| Crystal | Symmetry | Case | Theory | Remark | Result |
|---|---|---|---|---|---|
| planar-constrained hexagonal h-Al₀.₇₅Sc₀.₂₅N with 12.5% of the cations replaced by La | - | σ = 0, single SQS configuration, Al₃₀Sc₁₂La₆N₄₈ | r²SCAN+rVV10 | not checked against measurements | E − E_wz 162.7 meV per formula unit |
| Ta3N5 | Cmcm | Mo on Ta's site, on the 8f site with 6 N neighbours at a mean 2.09 Å | HSE06 | less sure for a partly filled d or f shell | (+/0) level relative to the valence band maximum 1.67 eV; donor ionization energy (+/0) 0.61 eV; acceptor ionization energy (0/-) 1.95 eV; (0/-) level's depth below the conduction band minimum 0.32 eV |
| the aqueous cleavage of the Si-N bond of Si(NHSiH3)2(NH2)-NH2 (a cluster model of silicon nitride) by HF | - | 3 further explicit waters, etchant at 1 mol/L, associative path | LC-ωPBE-D3(BJ)/SMD//B3LYP-D4 | this method missed its lab check; ωB97M-V's Si-N barriers are far below those from measured etch rates | maximum Gibbs energy rise from the reactants or any minimum to a later transition state at 25 °C 26.4 kJ mol⁻¹; log10 k (Eyring, per bond, k in s⁻¹, 25 °C, 1 M etchant) 8.2 |
| rearranged form of amorphous SiO2 with F | - | one impact of a neutral 35 eV Ar atom, incident along the normal, aimed at a point 0.1 Å from the middle of the widest gap between the top atoms, on a line that passes 1.84 Å from F 0.5 Å below the top and 1.56 Å from O 1.2 Å below the top, slab at 0 K, at the moment of the greatest force on the projectile | PBEsol on r²SCAN geometries | not checked against measurements; one trajectory, not a mean; a learned potential made the glass | potential energy with respect to the substrate at rest and the projectile at infinite separation 15.96 eV |
| Ge dangling bond (backed by two Ge and one Si) with added H near the interface of SiO2 on relaxed Si0.25Ge0.75(001) | - | 0.5 angstroms inside the Si₀.₂₅Ge₀.₇₅ from interface 2 | r2SCAN | one site in one model; this method missed its lab check | bond length Ge-H (q = 0) 1.524 Å; Ge-H stretch harmonic vibrational frequency in the 0 charge state 2139 cm^-1; anharmonic Ge–H stretching frequency, charge state 0 2074 cm^-1; harmonic Ge-D stretching-mode wavenumber in the 0 charge state 1523 cm^-1; Ge-D stretch frequency including anharmonicity, defect charge 0 1490 cm^-1 |
| an isolated pair of neutral Cl and Sr atoms | - | lowest electronic state found | scalar-relativistic r²SCAN | - | energy of the highest occupied orbital at an internuclear distance of 0.2 Å -2.83 eV; energy of the highest occupied orbital at an internuclear distance of 0.25 Å -2.88 eV; energy of the highest occupied orbital at an internuclear distance of 0.3 Å -2.72 eV; energy of the highest occupied orbital at an internuclear distance of 0.35 Å -2.60 eV; energy of the highest occupied orbital at an internuclear distance of 0.4 Å -2.56 eV; energy of the highest occupied orbital at an internuclear distance of 0.45 Å -4.68 eV |
| unsupported (110) slab of rutile TiO₂ (space group P42/mnm) containing 4 cation layers | - | 2×1 slab model with a 38 Å² cross section, 1 NH₃ added to each of its two faces | r²SCAN+rVV10 | not checked against measurements | cation layer 1 effective coordination number (layers numbered from the surface, mean of top and bottom) 5.3; cation layer 2 effective coordination number (layers numbered from the surface, mean of top and bottom) 5.6 |
| gaseous AsFBr2⁻ | - | doublet, anion of: dibromofluoroarsine | ωB97X-D3(BJ) | - | zero-point energy E_ZP 0.082 eV |
| non-crystalline In–Ga–Zn oxide with [In]:[Ga]:[Zn] = 1:3:6 | - | Ga atom (with a share of the trapped electrons; neighbours O at 1.82, 1.87 and 1.93 Å; nearest metal Ga at 2.34 Å; 4.9 Å from the defect) at interstitial H (charge -1; as a hydroxyl; nearest metals Ga at 2.4 Å, Zn at 2.5 Å, Zn at 2.6 Å, Zn at 2.7 Å and Ga at 2.9 Å) | HSE06 on r²SCAN geometries | such values missed their lab check; a learned potential made the glass; metals trap two of the electrons, and in HSE06 such forms are almost never as stable as charge +1; includes a lasting rearrangement of the glass; the sign means little, as η is near 1 | gallium-71 quadrupolar coupling C_Q -19.7 MHz; η_Q 0.92 |
| wurtzite GaN alloyed with Sc at 41.7% of the cation sites | - | (0001) epitaxial film, 0% biaxial strain, alloy modeled by one Ga₂₈Sc₂₀N₄₈ SQS | r2SCAN | not checked against measurements | kt2 (electromechanical coupling) 12.1 % |
| layered hexagonal (held flat) GaN with Ca on 12.5% of the cation sites and Si on 12.5% of the cation sites | - | stress-free, one quasi-random Ga36Ca6Si6N48 cell | r²SCAN+rVV10 | - | CN_eff(Ga) 3.8; average bond distance of Ga to its bonded neighbors 1.963 Å; CN_eff(Si) 4.1; average bond distance of Si to its bonded neighbors 1.832 Å; CN_eff(Ca) 4.7; average bond distance of Ca to its bonded neighbors 2.263 Å |
| N2 adsorbed on Co/Si-terminated CoSi(100) precovered with 15.4 Si per nm² | - | 1.17 nm² cell | r²SCAN+rVV10//rev-vdW-DF2 | the same calculation in rev-vdW-DF2 missed its lab check on clean surfaces; the slab's lower magnetic state isn't used; it binds differently on the clean surface | change in adsorption energy relative to the clean surface (positive = weaker binding) 0.97 eV |
| elementary step BBB* + * → B2* + B* on Al₃Ta(110) with Al termination | - | - | harmonic transition-state theory on optB88-vdW//rev-vdW-DF2 | the same calculation in rev-vdW-DF2 missed its lab check on barriers | log10 of the forward rate constant in s⁻¹ at 200 °C -4.1; log10 of the forward rate constant in s⁻¹ at 300 °C -1.1; log10 of the forward rate constant in s⁻¹ at 400 °C 1.0; log10 of the reverse reaction rate per site in s⁻¹ at unit coverages and 300 °C 7.5 |
| gas-phase dissociative electron attachment e⁻ + AlH3(OMe2) → AlH2(OMe2) + H⁻ | - | - | PBE0-D3(BJ)//ωB97X-D3(BJ) | not checked against measurements | thermochemical threshold at 0 K 2.94 eV |
| β-Si3N4 | P63/m | Sn on Si's site, net spin 0 μB at charge 0 and 1 μB at charge -1 | HISS + one-dimensional multiphonon theory with HSE06 coupling | one charge is never the lowest (negative U); near or past the s-wave limit, so it only shows fast capture; such values missed their lab check badly, and real capture can be far faster | electron-capture cross section of the 0 charge state at 300 K, direct multiphonon process 2.8e-15 cm² |
| gaseous VI4 | - | name: vanadium tetraiodide | B2GP-PLYP-D3(BJ)//ωB97X-D3(BJ) | not checked against measurements | adiabatic electron affinity (EA_a) 3.41 eV |
| the reaction IrH* → Ir* + H* on Si-terminated IrSi(011) (axes b < a < c) | - | - | harmonic transition-state theory on r²SCAN+rVV10//rev-vdW-DF2 | the same calculation in rev-vdW-DF2 missed its lab check on barriers | log10 of the forward rate constant in s⁻¹ at 200 °C 4.0; log10 of the forward rate constant in s⁻¹ at 300 °C 5.5; log10 of the forward rate constant in s⁻¹ at 400 °C 6.6; log10 of the reverse reaction rate per site in s⁻¹ at unit coverages and 300 °C 7.8 |
| amorphous La₂O₃/amorphous HfO₂ heterostructure | - | Hf atom (bonded to 8 O at 2.11 to 2.49 Å; 4.4 Å into the amorphous HfO2 from the interface) in a stack | HSE06 ΔSCF | atoms' shifts narrowly missed their lab check; one small model of the interface; the frozen core made Hf's shifts 21% too large in test molecules | Hf 4f XPS peak shift towards higher binding energy from the average position inside the amorphous HfO₂ 0.27 eV |
| gaseous Zr(OtBu)2 | - | name: bis(tert-butoxo)zirconium | r²SCAN-D4//ωB97X-D3(BJ) | not checked against measurements | IP_vert 5.56 eV; AIE 5.37 eV; vertical EA 0.28 eV; adiabatic electron affinity (EA_a) 0.54 eV; VDE of the anion 0.57 eV |
| cubic CoSi₂ (cobalt disilicide) | Fm3̄m | isolated [110] nanowire with a diameter of 1.01 nm, made, longitudinal transport at 300 K, one 24-atom Co₈Si₁₆ unit per period | RPBE on rescaled r²SCAN geometries | not checked against measurements; the k-mesh may miscount a channel; run without spin, though it may be magnetic | ballistic Landauer conductance 4.95 G₀; Sharvin conductance per unit area 0.468 ×10¹⁵ S/m²; specific ballistic conductance (G/A) divided by its bulk value 0.597; (σ/τ)/(σ/τ)_bulk at equal constant τ 0.271 |
| the gas-phase dissociative ionization e⁻ + Al(CF3)Cl2 → Al(CF3)Cl⁺ (rearranged) + Cl + 2 e⁻ | - | - | B2GP-PLYP-D3(BJ)//ωB97X-D3(BJ) | not checked against measurements | thermochemical threshold at 0 K 11.30 eV |
| H diffusion into the Si-terminated PtSi(011) surface | - | axes b < a < c, 1.3 H atoms/nm², from its most stable site on the surface to that up to 2.37 Å deep, no tunneling | r²SCAN+rVV10 + harmonic transition-state theory on rescaled rev-vdW-DF2 geometries and vibrations | not checked against measurements; run without spin, though it may be magnetic | decimal logarithm of the rate constant k in reciprocal seconds at 200 °C -9.4; decimal logarithm of the rate constant k in reciprocal seconds at 300 °C -5.4; decimal logarithm of the rate constant k in reciprocal seconds at 400 °C -2.6 |
| bare (110) face of copper | - | reaction BuSH → SBu* + H* (by S-H scission; BuSH = butanethiol), 1.08 nm² periodic slab, gas held at 10 Pa | transition-state theory on optB88-vdW//r²SCAN+rVV10 | r2SCAN+rVV10 missed its lab check on sticking probabilities; assumes that the H is carried off | log10 of the site-normalised net rate (s⁻¹) at 150 °C, parallel reactions not considered 4.4; log10 of the site-normalised net rate (s⁻¹) at 250 °C, parallel reactions not considered 4.4; log10 of the site-normalised net rate (s⁻¹) at 350 °C, parallel reactions not considered 4.3; log10 of the site-normalised net rate (s⁻¹) at 450 °C, parallel reactions not considered 4.3 |
| Ga-Zn-O in the amorphous phase (Ga:Zn at. ratio 2:1) | - | Zn atom (bonded to 4 O at 1.84 to 2.05 Å), pristine structure from quench run 2 | r2SCAN | such values missed their lab check; a learned potential made the glass | ⁶⁷Zn quadrupolar coupling constant C_Q 31.2 MHz; η_Q 0.33 |
| supported Sn_6 cluster on a graphene sheet | - | lowest-lying isomer found, unreacted with the support | rev-vdW-DF2 | the same calculation in r2SCAN+rVV10 missed its lab check | energy gain per atom on clustering of isolated adatoms (positive if clustering is favourable) 2.26 eV; E_detach (one atom to an isolated adatom) 3.08 eV; reaction energy for dissociation into adsorbed fragments of 4 and 2 atoms 3.61 eV; reaction energy for dissociation into adsorbed fragments of 3 and 3 atoms 4.25 eV |
| cubic ZrC (zirconium(IV) carbide) | Fm3̄m | Ru diffusing by the vacancy mechanism, replacing carbon, with a carbon-site vacancy as its partner | RPBE on r²SCAN geometries | not checked against measurements | binding energy of the solute–vacancy pair (positive values mean binding) 0.61 eV |
| amorphous In-Ga-Zn oxide (In:Ga:Zn = 2:1:1) | - | In atom (bonded to 6 O; 3.14 Å from the defect) at interstitial H (charge -1; as a hydroxyl; nearest metals Ga at 2.4 Å, In at 2.7 Å, In at 2.9 Å, Zn at 2.9 Å and In at 3.1 Å) | LAK on r²SCAN geometries | such values missed their lab check, which had only other elements; a learned potential made the glass; the structure isn't a minimum in HSE06; it may ionize in a larger cell; metals trap two of the electrons, and in HSE06 such forms are almost never as stable as charge +1; includes a lasting rearrangement of the glass | ¹¹⁵In NMR quadrupolar coupling parameter C_Q 226 MHz |
| Cu2O(100) with 5.6 bridging OH per nm² (a model of copper's native oxide) | - | reaction O-H* + Hf(MeCp)2Me(OMe) → O-Hf(MeCp)2(OMe)* + CH4 (Hf(MeCp)2Me(OMe) = methoxo(methyl)bis(methylcyclopentadienyl)hafnium), 1.43 nm² cell | HSE06-D3(BJ)//r²SCAN+rVV10 | not checked against measurements | ΔE_rxn (separated reactants → adsorbed products) -2.69 eV; reaction energy to the fully separated products, referenced to the separated reactants -2.45 eV; gaseous product desorption energy 0.24 eV |
| HfRuSb | F-43m | r2SCAN structure | r²SCAN+SOC | - | product of bulk resistivity and electron mean free path, ρ₀λ, for constant mean free path 10.7 ×10⁻¹⁶ Ω m² |
| V_O+2H complex in a-InGaZnO (In:Ga:Zn = 3:1:1) | - | E_F = E_C, with ½O₂ and ½H₂ as reference states | HSE06 | a learned potential made the glass; not checked against measurements | formation energy spread (1σ) over sites at charge +2 0.63 eV; formation energy spread (1σ) over sites at charge 0 0.60 eV |
| amorphous In-Zn oxide (In:Zn = 1:1) | - | O atom (of a hydroxyl; neighbours Zn at 1.99 Å (which has 4 O), In at 2.20 Å (6 O), In at 2.27 Å (6 O); H at 1.023 Å; 1.02 Å from the defect) at interstitial H (charge -1; as a hydroxyl; nearest metals Zn at 2.0 Å, In at 2.4 Å, In at 2.7 Å, In at 2.7 Å and In at 3.0 Å) | r2SCAN | not checked against measurements; a learned potential made the glass; metals trap two of the electrons, and in HSE06 such forms are almost never as stable as charge +1; without the cell's charged background, about 0.2 eV higher per unit of positive charge; with the core hole its sign may differ | initial-state ΔBE(O 1s) vs. the O mean in the defect-free film 0.00 eV; initial-state O 1s core-level binding energy shift relative to the same atom in the defect-free structure 0.51 eV |
| the gas-phase reaction WOF4(py) → WOF4 + pyridine | - | py: pyridine | a collision-limit estimate on PBE0-D3(BJ) | not checked against measurements | upper-limit estimate of log10(k_∞ / s⁻¹) at T = 200 °C 6.6; upper-limit estimate of log10(k_∞ / s⁻¹) at T = 300 °C 8.7; upper-limit estimate of log10(k_∞ / s⁻¹) at T = 400 °C 10.1 |